crystal & symmetry & theory & result \\
\hline
Cr2TiCN2 & P-3m1 & r²SCAN & maximum local magnetic moment 2.21 μB; net magnetization 0.00 T; energy change from FM to the most stable non-FM ordering -183 meV per magnetic atom \\
Ca4HfAs4 & C2/c & r²SCAN & magnetic moment per atom 0.00 Bohr magnetons per atom \\
GaCo$_4$ & R-3m, rhombohedral & r²SCAN & density ρ 8.91 g/cm3; E$_{compound}$ − E$_{competing}$ phases 10 meV/atom; cohesive energy of the solid 4.41 eV per atom; density of states at the Fermi level 0.70 per eV per atom \\
ZnAuTi$_2$Sb$_3$ & P6$_3$mc, hexagonal & r²SCAN+rVV10 & formation energy per atom -0.20 eV per atom \\